DFT results

Task: estimate the r²SCAN result for MgGeAs2 [I-42d].
Answer: average volume per atom 24.7 Å³/atom

Q: What does r²SCAN give for GaYGe [P3m1]?
A: The E_f is -0.73 eV per atom.

Q: What does r²SCAN give for NbGa3Ra3Si2O14 [P1]?
A: The static εr is 12.7.

Task: estimate the r²SCAN result for TaUFrO6 [P2/c].
Answer: average volume per atom 17.6 Å³/atom

Task: estimate the r²SCAN+rVV10 result for Zr5P3Te4 [P-3m1].
Answer: current spin polarization (I_maj − I_min)/(I_maj + I_min) 0.0 %, √⟨v_F²⟩ 5.36 10⁵ m/s, smallest principal plasma frequency 0.74 eV, ρλ product 31.1 10⁻¹⁶ Ω m², resistivity times electron mean free path along the axis where the product is smallest 21.3 10⁻¹⁶ Ω m² and ρλ along the worst axis 386.0 10⁻¹⁶ Ω m²

Task: estimate the HSE06 result for AuICl2 [C2/m].
Answer: calculated smallest valence-to-conduction band separation at the same k-point 2.03 eV

Task: estimate the r²SCAN with independent particles and HSE06's gap, at long wavelengths result for zircon-type LuPO4 (gap: HSE06, wavelength: 589, thickness: 500).
Answer: index of refraction n(λ → ∞) at the independent-particle level 1.76 and IPA birefringence Δn(0) in the static limit 0.066
In the lab, LuPO4 (I41/amd) shows a refractive index of 1.855 (at 589 nm, along c).

Q: What does r²SCAN give for NiCaSiN [P4/nmm]?
A: The magnetization M is 0.00 μ_B/atom.

Q: What does Boltzmann equation in PET-MAD, on a structure that the potential relaxed and DFT didn't give for orthorhombic TaBiO4 (temperature: 300)?
A: The average phonon thermal conductivity at 300 K from Boltzmann transport with an ML potential is 3.66 W/m·K, the lattice thermal conductivity (LTC) along the highest-LTC direction, MLFF-based BTE, 300 K is 4.77 W/m·K, the smallest principal value of the MLIP-based BTE lattice thermal conductivity tensor at 300 K is 3.06 W/m·K, the lattice thermal conductivity anisotropy ratio κ_max/κ_min at 300 K (BTE, machine-learned potential) is 1.56, the mean phonon thermal conductivity κph at 300 K for isotopically pure material (Boltzmann transport, machine-learned force field) is 3.66 W/m·K and the average phonon broadening relative to mode frequency at 300 K from the BTE with a machine-learning force field is 2.6 %.

Q: What does r²SCAN, of the electrons alone, at long wavelengths give for GaAgBr4 [I41/a]?
A: The optical birefringence is 0.087 and the real part of the refractive index is 1.895.

Q: What does optB86b-vdW give for HgSbF3 [R3m]?
A: The magnetization M is 0.00 μ_B/atom.

Q: What does r²SCAN give for Hf3Ir [I-42m] (remark: the magnetic order is undecided)?
A: The maximum local magnetic moment is 0.09 μB, the spontaneous magnetization is 0.03 T, the unsigned degree of spin polarisation at EF is 6 % and the energy by which FM order is favored over the best competing order is 3 meV per magnetic atom.

Task: estimate the r²SCAN+rVV10 result for BaBiPo3 [P4/nmm].
Answer: average volume per atom 38.5 Å³/atom

Q: What does r²SCAN give for half-Heusler SnGaLi?
A: The magnetization M is 0.00 μ_B/atom.

Q: What does r²SCAN give for Bi2Pd [Pa-3]?
A: The magnetization M is 0.00 μ_B/atom.

Task: estimate the r²SCAN, for the best-conducting or the mean polarisation result for Li2Mg2AuCd5 [R-3m].
Answer: lowest plasmon energy (best-conducting or mean polarization) 8.73 eV

Task: estimate the r²SCAN result for Lu2AsO4N3 [P-1].
Answer: high-frequency dielectric constant ε∞ 3.69

Q: What does TASK give for GaCaF5 [C2/c]?
A: The calculated energy difference ΔEg between the smallest direct and fundamental band gaps in TASK is 0.00 eV.

Q: What does HSE06 give for TlPO3 [P-421c]?
A: The calculated bandgap is 4.49 eV.

Task: estimate the phonons alone in r²SCAN, at 300 K result for Hf2CBi [P63/mmc].
Answer: electron λ_mfp(300 K) 6.9 nm

Q: What does TASK give for Cd2LiBr2Cl3 [P3m1]?
A: The calculated bandgap is 4.96 eV.

Q: What does r²SCAN+rVV10 give for WNbNa2O5N [Pc]?
A: The static εr is 51.7.

Q: What does r²SCAN give for BaPdIn2 [Cmcm]?
A: The hyperbolic window width ΔE is 0.00 eV, the C* is 0.00, the L* is 76, the a* is 0.00, the b* (yellowness/blueness) is 0.00 and the lowest plasma energy ħω_p over all polarisations is 3.69 eV.

Task: estimate the GGA-PBEsol result for Zn3CdSr2 [P-6m2].
Answer: magnetization M 0.00 μ_B/atom